{"compound": "CoNi7", "space_group": "Fm-3m", "method": "r²SCAN", "D(E) averaged from about 0.4 eV below to about 0.4 eV above EF [states/eV per atom]": 1.040, "spin polarisation in the vicinity of the Fermi level [%]": -73.47, "largest local spin magnetic moment μ_spin [μ_B]": 1.905}
{"compound": "SnGe2Si4", "space_group": "P1", "system": "Tl substituting for Sn (next to 1 Ge, 1 Si and 2 Sn), 1 in 4", "method": "r²SCAN", "D(E) averaged from about 0.4 eV below to about 0.4 eV above EF [states/eV per atom]": 0.053}
{"compound": "Hf3PtSe8", "space_group": "C2/m", "system": "2D form, 1 monolayer", "method": "rVV10", "VBM depth below vacuum [eV]": 5.5}
{"compound": "ordered InP0.4As0.6", "space_group": "C2", "system": "(1 0 0) slab, d_slab = 9.5 Å", "method": "PET-MAD-S 1.6 (machine-learned potential)", "γ_surf [J m⁻²]": 0.9}